Calculated properties

formula & case & functional & remark & O 1s binding energy shift without final-state effects, relative to the O average in the defect-free film [eV] & O 1s binding energy shift without final-state effects, relative to the same atom in the absence of the defect [eV] \\
\hline
a-InGaZnO4 model prepared by cooling at 3 K/ps & O atom (bonded to 1 In, 1 Ga and 1 Zn; to 1 In, 1 Ga and 2 Zn without the defect; 2.85 Å from the defect) at an O vacancy holding one H (charge -1; as H on metal; the missing O was bonded to 1 In, 1 Ga and 2 Zn; nearest metals Ga at 1.2 Å, Ga at 1.7 Å, Ga at 2.8 Å, Zn at 3.0 Å and In at 3.3 Å) & r2SCAN & not checked against measurements; a learned potential made the glass; it may ionize in a larger cell; metals trap two of the electrons, and in HSE06 such forms are almost never as stable as charge +1; without the cell's charged background, about 0.2 eV higher per unit of positive charge; with the core hole its sign may differ & -0.15 & -0.51 \\